Simulation summary

Crystal & Space group & Case & Functional & Remark & Result \\
\hline
orthorhombic TaRhCoPt & Pmmm & +0.5% axial strain in the [001] direction & SevenNet-0 (machine-learned potential) & - & volume 14.4 Å³/atom \\
monoclinic WO₂ & C2/c & - & rMS-RPBEl & - & density of states within about 0.2 eV of the Fermi level 0.328 states/eV per atom \\
triclinic C₁₂H₄F₄Cl₂Se₂ & P1̄ & - & r2SCAN+D3(BJ) & doubtful & mean electron effective mass 5.06 m_e \\
Pt2NiAl3 & P4/mmm & - & RPA@r2SCAN & - & formation energy -0.83 eV/atom \\